When ordered NbMoS₂.₅Se₁.₅ in P3m1, No. 156 is calculated with GFN1-xTB (tight binding) (remark: doubtful: it relaxed to a cell whose proportions differ from the given one's by over 8%), the density of states within about 0.4 eV of the Fermi level is 0.522 states/eV per atom.
We ran DFT-PBEsol on VW₇N₈ in P3m1, No. 156 (+1.5% [0001] uniaxial strain) and found that its density of states within about 0.4 eV of the Fermi level is 0.438 states/eV per atom, its energy relative to the unstrained cell is 4.274 meV/atom and its uniaxial stress, positive in tension is 9.330 GPa.
We ran DFT-r2SCAN on La₃Co₂ in R3̄, No. 148 and found that its density of states within about 0.4 eV of the Fermi level is 1.008 states/eV per atom.
We ran DFT-PBE on NbW₂MoSe₈ in Pmm2, No. 25 (+1% [001] uniaxial strain) (remark: doubtful: the average over energy may be far from the value at the Fermi level itself, and can even change the other way) and found that its density of states within about 0.4 eV of the Fermi level is 0.267 states/eV per atom.
When TiNbO₄ in P2₁, No. 4 is calculated with DFT-r2SCAN, the density of states within about 0.4 eV of the Fermi level is 0.456 states/eV per atom.
We ran PBE+D3(BJ) on NbMo₃S₄Se₄ in Pm, No. 6 (remark: doubtful) and found that its density of states within about 0.4 eV of the Fermi level is 0.257 states/eV per atom.
We ran optB88-vdW on ZrGe₂SiS₈ in Imm2, No. 44 (under an applied pressure of 4 GPa) and found that its density of states within about 0.4 eV of the Fermi level is 0.297 states/eV per atom.
When Ru₂CoPtSi₈ in R3m, No. 160 is calculated with DFT-PBEsol, the density of states within about 0.4 eV of the Fermi level is 0.365 states/eV per atom.
When BaSb2 in Pa-3 is calculated with DFT (LDA), the density of states within about 0.4 eV of the Fermi level is 1.316 states/eV per atom.
We ran DFT-PBE on CoNiO₂ in P2/m, No. 10 ((010) plane strained biaxially by -1%) (remark: doubtful: the run may have ended in a false, metastable or unconverged electronic or spin state) and found that its density of states within about 0.4 eV of the Fermi level is 0.849 states/eV per atom, its largest spin moment on one atom is 2.402 μB and its energy relative to the unstrained cell is 1.806 meV/atom.
We ran DFT-r2SCAN on Ti₂Ni₂Cu₂Al₉ in P3m1, No. 156 ([0001]–[112̄0] shear strain: +2.25%) and found that its density of states within about 0.4 eV of the Fermi level is 0.447 states/eV per atom, its energy relative to the unstrained cell is 1.658 meV/atom and its shear stress is 1.530 GPa.
We ran r²SCAN+rVV10 on PbSi₃C₃Sn in P3m1, No. 156 (+1.5% [112̄0] uniaxial strain) (remark: doubtful: the cells may differ in a second way, such as a distortion that only some of them made, so their differences needn't come from the stated change) and found that its density of states within about 0.4 eV of the Fermi level is 0.187 states/eV per atom.
We ran GFN1-xTB (tight binding) on NbMo₃S₈ in Pmm2, No. 25 ((010) plane strained biaxially by -1.2%) (remark: doubtful: it relaxed to a cell whose proportions differ from the given one's by over 8%) and found that its density of states within about 0.4 eV of the Fermi level is 0.304 states/eV per atom, its energy relative to the unstrained cell is 2.519 meV/atom and its mean in-plane stress, positive in tension is -2.196 GPa.
We ran DFT-PBE on Hf₂Zr₅N₇ in C2/m, No. 12 (C2/m configuration, 48% heteroatomic pairs) and found that its density of states within about 0.4 eV of the Fermi level is 0.322 states/eV per atom and its energy relative to the C2/m order with 38% unlike pairs is 0.762 meV/atom.
When MgCd₂Mn₃Te₆ in P4/mmm, No. 123 (under an applied pressure of 2 GPa) is calculated with DFT-PBE, the density of states within about 0.4 eV of the Fermi level is 0.383 states/eV per atom, the spin polarisation near the Fermi level is -7.84 % and the largest spin moment on one atom is 4.280 μB.
We ran DFT-r2SCAN on Re4SeTe7 in P3m1 and found that its density of states within about 0.4 eV of the Fermi level is 0.499 states/eV per atom, its spin polarisation near the Fermi level is 44.65 % and its largest spin moment on one atom is 0.981 μB.
When pyrite-type NiS₂ in Pa3̄, No. 205 ((001) plane strained biaxially by +1%) is calculated with DFT-PBEsol, the density of states within about 0.4 eV of the Fermi level is 0.700 states/eV per atom, the energy relative to the unstrained cell is 1.447 meV/atom and the mean in-plane stress, positive in tension is 1.736 GPa.
When HfMoCN in Pm, No. 6 ((001) plane strained biaxially by +1%) is calculated with DFT-PBE, the density of states within about 0.4 eV of the Fermi level is 0.350 states/eV per atom.
We ran rSCAN on MnGa₄ in Im3̄m, No. 229 (remark: doubtful) and found that its density of states within about 0.4 eV of the Fermi level is 0.239 states/eV per atom.
We ran DFT-PBEsol on ordered Zr₀.₂₅Ti₁.₇₅N in Amm2, No. 38 (-2% [001] uniaxial strain) and found that its density of states within about 0.4 eV of the Fermi level is 0.532 states/eV per atom.
We ran r²SCAN+D3(BJ) on ordered ZrSe₁.₅Te₀.₅ in P3̄m1, No. 164 and found that its density of states within about 0.4 eV of the Fermi level is 0.142 states/eV per atom.
We ran DFT-PBEsol on Mn₇PtPd₆ in P4/mmm, No. 123 (remark: doubtful) and found that its density of states within about 0.4 eV of the Fermi level is 0.482 states/eV per atom.
When ZrTaC2 in P-3m1 is calculated with DFT-r2SCAN, the density of states within about 0.4 eV of the Fermi level is 0.243 states/eV per atom.
We ran DFT-r2SCAN on Au₂CuSn₃ in R3̄c, No. 167 (remark: doubtful: the average over energy may be far from the value at the Fermi level itself, and can even change the other way) and found that its density of states within about 0.4 eV of the Fermi level is 0.335 states/eV per atom.